Simulation summary

According to r²SCAN, vacancy-assisted aluminum migration in cubic nickel silicide Ni3Si (Pm-3m, cubic) (occupying the Ni lattice site, associated with a missing Ni atom) (remark: not checked against measurements; an upper bound; activation energies built on it missed their lab check) has a 3D migration barrier of 1.12 eV and a maximum saddle-point energy of the dopant-moving jumps, with the lowest dopant–vacancy pair as zero of 0.86 eV.

At the r²SCAN level, a strontium–vacancy defect pair (SrHf–VO) in monoclinic HfO2 (P2_1/c, monoclinic) (at the O site with 3 Hf neighbors (average distance 2.08 Å), spin moment 0 μB in the +2 charge state and 1 μB in the +1 charge state, with the +2 charge state in a metastable structure) (remark: may be a broken-symmetry spin state; one charge is never the lowest (negative U); one charge would lose its carrier to a band; such energies were too low in their lab check) shows a vertical emission energy for radiative electron capture at charge state +2 of 4.37 eV.

According to r2SCAN + one-dimensional multiphonon theory with HSE06 coupling, a phosphorus–scandium defect pair (PC–ScSi) in 4H-CSi (on the quasi-cubic site of C and the quasi-cubic site of Si, net spin 1 μB at charge +1 and 0 μB at charge 0) (remark: near or past the s-wave limit, so it only shows fast capture; such values missed their lab check badly, and real capture can be far faster) has a direct MPE hole capture cross section at 300 K (initial charge 0) of 2.3e-14 cm².

According to HISS, a vacancy–hydrogen defect pair (V(Si)–H(i)) in low quartz (O2Si) (net magnetization 1 μB (q = 0), 0 μB (q = -1), metastable geometry for q = -1) (remark: other motions may carry the capture; one vibration describes it poorly; such barriers missed their lab check, and real ones can be far lower) has an Eb (Marcus), electron capture, q = 0 of 0.41 eV.

At the GGA-PBEsol level, zb-GaN:Li,Hf with Li on 4.17% and Hf on 8.33% of cation sites (unstressed, disorder represented by a single Ga42Hf4Li2N48 quasirandom cell) (remark: not checked against measurements) shows an energy difference from the wurtzite phase, E − E_wurtzite of 45.1 meV per formula unit.

At the r2SCAN on HSE06 geometries level, a hafnium–scandium defect pair (HfAl–ScAl) in wurtzite AlN (P6_3mc, hexagonal) (charge -1, spin 1, about Cs symmetry, nucleus: Al with 4 N at 1.88 to 1.90 Å, 5.39 Å from the atom with the most spin, mean of 2 alike) (remark: the isotropic part lacks core polarization) shows a ²⁷Al Fermi contact coupling A_iso of 5.17 MHz and an axial part b of the aluminum-27 hyperfine interaction (A∥ = A_iso + 2b) of 0.34 MHz.

According to ωB97M(2) with measured sublimation enthalpies, the reaction Ir(hfac)(CO)2(g) + 5/2 H2(g) → Ir(s) + 2 CF3CHO(g) + 2 CO(g) + CH4(g) (hfac: hexafluoroacetylacetonate) (remark: the same calculation in ωB97M-V missed its lab check) has a ΔH(298 K) of reaction of 0.95 eV.

At the GGA-PBEsol level, the band of the symmetric W-F stretch of F bonded to W (one mode per cell) at the reacting site after the step O-WF5* + H2O → O-WF4(OH)* + HF (earlier: WF6 binds at O-H and loses F as HF) on a-InGaZnO4 (6.9 OH/nm²) (lateral cell size 1.2 nm²) (remark: not checked against measurements; one small patch, and a learned potential made the glass; the product may have lower forms) shows an IR intensity per cell with the field normal to the surface of 39 km/mol.

According to PBEsol ΔSCF on r2SCAN geometries, Ga on Zr's site next to Ga on Zr's site in monoclinic ZrO2 (P21/c) (charge 0, atom: Ga with 6 O at 1.88 to 2.40 Å, part of the defect) (remark: such values missed their lab check, which had only other elements) has a Ga 2p core-level binding energy shift relative to substitutional Ga on the Zr site in charge state -1 of 0.01 eV.

At the LAK on r2SCAN geometries level, an O atom (neighbours Ga at 1.84 Å (which has 4 O), Ga at 1.90 Å (4 O), Ga at 1.93 Å (4 O); 3.87 Å from the defect) at an O vacancy (charge +2; the missing O was bonded to 2 In and 1 Ga; nearest metals Ga at 2.2 Å, In at 2.5 Å, Ga at 2.5 Å, In at 2.9 Å and In at 3.5 Å) in non-crystalline In-Ga oxide of metal composition In:Ga = 1:2 (remark: such values missed their lab check; a learned potential made the glass) shows a nuclear quadrupole coupling constant C_Q of ¹⁷O of 5.63 MHz and an electric field gradient asymmetry parameter of 0.25.

At the LAK on r2SCAN geometries level, an O atom (bonded to 1 In and 2 Zn; 3.27 Å from the defect) at an O vacancy holding two H (charge +2; as one H on metal and a hydroxyl; the missing O was bonded to 3 In and 1 Zn; nearest metals In at 2.1 Å, In at 2.1 Å, Zn at 2.5 Å, In at 2.6 Å and Zn at 3.2 Å) in amorphous oxide with a metal composition of In:Ga:Zn = 2:1:3 (remark: such values missed their lab check; a learned potential made the glass) shows a nuclear quadrupole coupling constant C_Q of ¹⁷O of 3.76 MHz.

According to HSE06 ΔSCF, a Si atom (bonded to 3 O at 1.63 to 1.65 Å and 1 Si at 2.38 Å; 2.2 Å from the defect's centre; 0.1 Å into the amorphous SiO2 from the interface) at a Si vacancy (charge 0; 2.0 Å into the Si0.75Ge0.25 from the interface) in a stack of SiO2 on strained Si0.75Ge0.25(001) lattice-matched in plane to Si (remark: atoms' shifts narrowly missed their lab check; one small model of the interface; the alloy is an ordered stand-in; atoms move off their sites; the frozen core made Si's shifts 12% too large in test molecules) has a ΔEB(Si 2p) relative to the same atom in the defect-free system of 0.88 eV.

At the LDA on r2SCAN+rVV10 geometries level, a free-standing (001) film of 6 cation layers cut from polar orthorhombic (Pca21) ZrO2 (polar axis c, 1×2 cell, with 2 × (OH⁻ added on the positive face and H⁺ added on the negative face), doped with 1 Hf for Zr per 53 Å² cell, dopants in the outermost cation layer at the polarization's negative face) (remark: not checked against measurements; sensitive to the arrangement of H) shows a Δ[E_vac(+P face) − E_vac(−P face)] on doping of -0.01 eV.

At the r2SCAN+rVV10 + harmonic transition-state theory on rescaled r2SCAN geometries and vibrations level, migration of the boron interstitial in cubic intermetallic AuAl2 (Fm-3m, cubic) (B_Au at rest (Au ejected), p(B2H6) = p(H2) = 1 bar, infinite dilution, compound formation suppressed) (remark: not checked against measurements; the lowest interstitial has a host atom off its site, which may take a high barrier to reach; the barrier differs much at the rougher settings that chose the path) shows a log10 permeability in atoms/(m·s) at 100 °C of -13.8, a log10 permeability in atoms/(m·s) at 400 °C of 5.1 and a log10 permeability in atoms/(m·s) at 800 °C of 14.0.

At the TASK on r2SCAN geometries level, InN (hexagonal, P63mc) with 6.25% Se occupancy on the N site (2.0×10²¹ cm⁻³) (regularly spaced neutral dopants, constrained to the pristine r2SCAN cell, no SO coupling) (remark: not checked against measurements) shows a number of free electrons per dopant atom of 1.

At the ωB97X-D3(BJ) level, the gas-phase TS for protolytic formation of SiHI3 from SiHI2CH3 and HI with release of CH4 (reaction path with 2S+1 = 1) shows a length of the forming H–C bond of 1.23 angstrom and a Mayer's bond order for the nascent hydrogen-carbon bond of 0.51.